Computed values

[r²SCAN] SrCaTi2N4 [P4mm]: root mean square atomic displacement (N, ∥ c, 298 K) = 0.093 Å, N RMS displacement ⊥ c at 298 K = 0.087 Å
[r²SCAN] orthorhombic TlPO4 [Cmcm]: root mean square displacement (RMSD) of Tl along the crystallographic a axis at 298 K = 0.109 Å, RMS atomic displacement (Tl, b axis, 298 K) = 0.091 Å, root mean square atomic displacement (Tl, ∥ c, 298 K) = 0.075 Å, root mean square displacement (RMSD) of P along the crystallographic a axis at 298 K = 0.070 Å, RMS atomic displacement (P, b axis, 298 K) = 0.081 Å, root mean square atomic displacement (P, ∥ c, 298 K) = 0.082 Å
[r²SCAN] monoclinic CuTaO3 [C2/m]: root mean square displacement (RMSD) of O along the crystallographic a axis at 298 K = 0.102 Å, RMS atomic displacement (O, b axis, 298 K) = 0.115 Å, root mean square atomic displacement (O, ∥ c, 298 K) = 0.097 Å
[r²SCAN+U] Mg5NiO6 [C2/m]: root mean square displacement (RMSD) of O along the crystallographic a axis at 298 K = 0.063 Å, RMS atomic displacement (O, b axis, 298 K) = 0.063 Å, root mean square atomic displacement (O, ∥ c, 298 K) = 0.063 Å
[r²SCAN] tetragonal MgHfNi2Bi2 [I-42d]: root mean square atomic displacement (Mg, ∥ c, 298 K) = 0.094 Å, Mg RMS displacement ⊥ c at 298 K = 0.100 Å, root mean square atomic displacement (Hf, ∥ c, 298 K) = 0.070 Å, Hf RMS displacement ⊥ c at 298 K = 0.067 Å, root mean square atomic displacement (Ni, ∥ c, 298 K) = 0.078 Å, Ni RMS displacement ⊥ c at 298 K = 0.077 Å
[r²SCAN] rhombohedral Sr6YRh(BO3)6 [R-3]: root mean square atomic displacement (Sr, ∥ c, 298 K) = 0.080 Å, Sr RMS displacement ⊥ c at 298 K = 0.086 Å, root mean square atomic displacement (Y, ∥ c, 298 K) = 0.069 Å, Y RMS displacement ⊥ c at 298 K = 0.076 Å, root mean square atomic displacement (Rh, ∥ c, 298 K) = 0.055 Å, Rh RMS displacement ⊥ c at 298 K = 0.065 Å
[r²SCAN+rVV10] orthorhombic K2P3 [Fmmm]: root mean square displacement (RMSD) of K along the crystallographic a axis at 298 K = 0.154 Å, RMS atomic displacement (K, b axis, 298 K) = 0.140 Å, root mean square atomic displacement (K, ∥ c, 298 K) = 0.157 Å, root mean square displacement (RMSD) of P along the crystallographic a axis at 298 K = 0.124 Å, RMS atomic displacement (P, b axis, 298 K) = 0.165 Å, root mean square atomic displacement (P, ∥ c, 298 K) = 0.132 Å
[r²SCAN+U] monoclinic VMoO2 [Pc]: root mean square displacement (RMSD) of V along the crystallographic a axis at 298 K = 0.070 Å, RMS atomic displacement (V, b axis, 298 K) = 0.063 Å, root mean square atomic displacement (V, ∥ c, 298 K) = 0.061 Å, root mean square displacement (RMSD) of Mo along the crystallographic a axis at 298 K = 0.068 Å, RMS atomic displacement (Mo, b axis, 298 K) = 0.079 Å, root mean square atomic displacement (Mo, ∥ c, 298 K) = 0.072 Å
[r²SCAN] triclinic CoNi7Si8 [P-1]: root mean square displacement (RMSD) of Si along the crystallographic a axis at 298 K = 0.070 Å, RMS atomic displacement (Si, b axis, 298 K) = 0.069 Å, root mean square atomic displacement (Si, ∥ c, 298 K) = 0.068 Å
[r²SCAN+U+rVV10] Sr3Fe2O5Br2 [I4/mmm]: root mean square atomic displacement (Br, ∥ c, 298 K) = 0.110 Å, Br RMS displacement ⊥ c at 298 K = 0.096 Å
[r²SCAN] Ba3CuPtO6 [C2/c]: root mean square displacement (RMSD) of Pt along the crystallographic a axis at 298 K = 0.059 Å, RMS atomic displacement (Pt, b axis, 298 K) = 0.063 Å, root mean square atomic displacement (Pt, ∥ c, 298 K) = 0.058 Å, root mean square displacement (RMSD) of O along the crystallographic a axis at 298 K = 0.086 Å, RMS atomic displacement (O, b axis, 298 K) = 0.094 Å, root mean square atomic displacement (O, ∥ c, 298 K) = 0.084 Å
[r²SCAN] orthorhombic HfO2 [Pmn21]: root mean square displacement (RMSD) of Hf along the crystallographic a axis at 298 K = 0.054 Å, RMS atomic displacement (Hf, b axis, 298 K) = 0.054 Å, root mean square atomic displacement (Hf, ∥ c, 298 K) = 0.055 Å, root mean square displacement (RMSD) of O along the crystallographic a axis at 298 K = 0.071 Å, RMS atomic displacement (O, b axis, 298 K) = 0.067 Å, root mean square atomic displacement (O, ∥ c, 298 K) = 0.075 Å
[r²SCAN+U] monoclinic La3YFe4O12 [Pm]: root mean square displacement (RMSD) of La along the crystallographic a axis at 298 K = 0.071 Å, RMS atomic displacement (La, b axis, 298 K) = 0.069 Å, root mean square atomic displacement (La, ∥ c, 298 K) = 0.073 Å, root mean square displacement (RMSD) of Y along the crystallographic a axis at 298 K = 0.074 Å, RMS atomic displacement (Y, b axis, 298 K) = 0.081 Å, root mean square atomic displacement (Y, ∥ c, 298 K) = 0.070 Å
[r²SCAN+U] monoclinic NiSeO3·2H2O [P21/c]: root mean square displacement (RMSD) of Se along the crystallographic a axis at 298 K = 0.081 Å, RMS atomic displacement (Se, b axis, 298 K) = 0.088 Å, root mean square atomic displacement (Se, ∥ c, 298 K) = 0.084 Å, root mean square displacement (RMSD) of O along the crystallographic a axis at 298 K = 0.103 Å, RMS atomic displacement (O, b axis, 298 K) = 0.109 Å, root mean square atomic displacement (O, ∥ c, 298 K) = 0.112 Å
[r²SCAN+U+rVV10] tetragonal Sr2FeO3Br [P4/nmm]: root mean square atomic displacement (Br, ∥ c, 298 K) = 0.109 Å, Br RMS displacement ⊥ c at 298 K = 0.095 Å
[r²SCAN] orthorhombic AgCuIn2Sn2S8 [Imm2]: root mean square displacement (RMSD) of In along the crystallographic a axis at 298 K = 0.108 Å, RMS atomic displacement (In, b axis, 298 K) = 0.097 Å, root mean square atomic displacement (In, ∥ c, 298 K) = 0.106 Å, root mean square displacement (RMSD) of Sn along the crystallographic a axis at 298 K = 0.087 Å, RMS atomic displacement (Sn, b axis, 298 K) = 0.104 Å, root mean square atomic displacement (Sn, ∥ c, 298 K) = 0.092 Å
[r²SCAN+U] triclinic BiCoO(AsO4) [P-1]: root mean square displacement (RMSD) of As along the crystallographic a axis at 298 K = 0.081 Å, RMS atomic displacement (As, b axis, 298 K) = 0.079 Å, root mean square atomic displacement (As, ∥ c, 298 K) = 0.072 Å, root mean square displacement (RMSD) of O along the crystallographic a axis at 298 K = 0.098 Å, RMS atomic displacement (O, b axis, 298 K) = 0.105 Å, root mean square atomic displacement (O, ∥ c, 298 K) = 0.097 Å
[r²SCAN] tetragonal LaCu2Si2 [I4/mmm]: root mean square atomic displacement (La, ∥ c, 298 K) = 0.076 Å, La RMS displacement ⊥ c at 298 K = 0.063 Å, root mean square atomic displacement (Cu, ∥ c, 298 K) = 0.079 Å, Cu RMS displacement ⊥ c at 298 K = 0.096 Å, root mean square atomic displacement (Si, ∥ c, 298 K) = 0.075 Å, Si RMS displacement ⊥ c at 298 K = 0.077 Å
[r²SCAN+rVV10] orthorhombic CrSbS3 [Pnma]: root mean square displacement (RMSD) of S along the crystallographic a axis at 298 K = 0.095 Å, RMS atomic displacement (S, b axis, 298 K) = 0.085 Å, root mean square atomic displacement (S, ∥ c, 298 K) = 0.091 Å
[r²SCAN] monoclinic LuY15O24 [C2]: root mean square displacement (RMSD) of Lu along the crystallographic a axis at 298 K = 0.060 Å, RMS atomic displacement (Lu, b axis, 298 K) = 0.061 Å, root mean square atomic displacement (Lu, ∥ c, 298 K) = 0.061 Å, root mean square displacement (RMSD) of Y along the crystallographic a axis at 298 K = 0.063 Å, RMS atomic displacement (Y, b axis, 298 K) = 0.063 Å, root mean square atomic displacement (Y, ∥ c, 298 K) = 0.063 Å
[r²SCAN+U] orthorhombic MgFeF4 [Cmmm]: root mean square displacement (RMSD) of F along the crystallographic a axis at 298 K = 0.120 Å, RMS atomic displacement (F, b axis, 298 K) = 0.103 Å, root mean square atomic displacement (F, ∥ c, 298 K) = 0.092 Å
[r²SCAN] trigonal BaPtGeO6 [P312]: root mean square atomic displacement (O, ∥ c, 298 K) = 0.097 Å, O RMS displacement ⊥ c at 298 K = 0.093 Å
[r²SCAN+rVV10] triclinic CsOsH2Br8 [P-1]: root mean square displacement (RMSD) of H along the crystallographic a axis at 298 K = 0.249 Å, RMS atomic displacement (H, b axis, 298 K) = 0.246 Å, root mean square atomic displacement (H, ∥ c, 298 K) = 0.203 Å, root mean square displacement (RMSD) of Br along the crystallographic a axis at 298 K = 0.179 Å, RMS atomic displacement (Br, b axis, 298 K) = 0.176 Å, root mean square atomic displacement (Br, ∥ c, 298 K) = 0.163 Å
[r²SCAN+U] CrRhGeO6 [P42nm]: root mean square atomic displacement (O, ∥ c, 298 K) = 0.058 Å, O RMS displacement ⊥ c at 298 K = 0.067 Å